First-principles data

A neutral Na vacancy defect (Vac(Na)) in CsNaHgS2 (#12) (30-atom supercell, elemental reference states) was studied in LDA (remark: doubtful: it includes the strain energy of another functional's geometry), where its formation energy equals 3.29 eV. Within optB88-vdW, a neutral Rb vacancy defect (Vac(Rb)) in RbMnAs (#129) (24-atom supercell, elemental reference states) (remark: doubtful: it includes the strain energy of another functional's geometry) is found to have a formation energy of 1.22 eV. Within r2SCAN, a neutral P vacancy defect (Va(P)) in LaVNiP2 (#119) (25-atom supercell, elemental reference states) (remark: doubtful: it includes the strain energy of another functional's geometry) is found to have a formation energy of 3.40 eV. Within PBEsol, a neutral W-on-Cr antisite defect (W(Cr)) in Ta4WCr (#123) (24-atom supercell, elemental reference states) is found to have a formation energy of -0.18 eV. Within MACE-MPA-0 (machine-learned potential), a neutral Ti-on-Zr antisite defect (Ti(Zr)) (site 3 of 3) in ordered Zr0.625Ti0.375N (#10) (32-atom supercell, elemental reference states) is found to have a formation energy of 0.14 eV. Within PET-OMat-S (machine-learned potential), a neutral Au vacancy (site 4 of 4) in AuAgIn (P3m1) (48-atom cell, from the pure elements) is found to have a formation energy of 0.32 eV. Within SOGGA, a neutral Tl-on-Ag antisite defect (Tl(Ag)) in Na2AgTlF6 (#146) (40-atom supercell, elemental reference states) is found to have a formation energy of -1.57 eV. A neutral Hf vacancy in La2Hf3O9 (I23) (28-atom cell, from the pure elements) was studied in HSE06, where its formation energy equals 15.70 eV. A neutral Mn vacancy defect (Vac(Mn)) in Cu2MnSbS4 (#121) (32-atom supercell, elemental reference states) was studied in r2SCAN, where its formation energy equals 2.00 eV. Within PBEsol, neutral N in an interstitial position (N(i)) in NbZn2Al (#123) (32-atom supercell, elemental reference states) is found to have a formation energy of 0.64 eV. Within r2SCAN, a neutral In interstitial (In(i)) in In5GaSe3S3 (#1) (36-atom supercell, elemental reference states) (remark: doubtful: it includes the strain energy of another functional's geometry) is found to have a formation energy of 1.84 eV. Within optB88-vdW, a neutral Rh vacancy defect (Vac(Rh)) in RhCo2Al4 (#166) (28-atom supercell, elemental reference states) (remark: doubtful: it includes the strain energy of another functional's geometry) is found to have a formation energy of 2.19 eV. Within HSE06, a neutral Bi vacancy defect (Vac(Bi)) (site 1 of 3) in ScBi3S6 (#11) (40-atom supercell, elemental reference states) (remark: doubtful: it includes the strain energy of another functional's geometry) is found to have a formation energy of 2.57 eV. A neutral As vacancy defect (Vac(As)) (site 2 of 4) in In4GaAs4Sb (#44) (30-atom supercell, elemental reference states) was studied in PBEsol, where its formation energy equals 2.39 eV. A neutral Sc-on-Au antisite defect (Sc(Au)) in Sc4AuZnGa2 (#166) (32-atom supercell, elemental reference states) was studied in HSE06 (remark: doubtful: it includes the strain energy of another functional's geometry), where its formation energy equals 2.34 eV. Neutral C in an interstitial position (C(i)) in Yb5Sn3 (#140) (32-site supercell, μ_Sn at the Sn-rich limit) was studied in PET-OMat-S (machine-learned potential) (remark: doubtful: it relaxed to a cell whose proportions differ from the given one's by over 8%), where its formation energy equals -0.24 eV.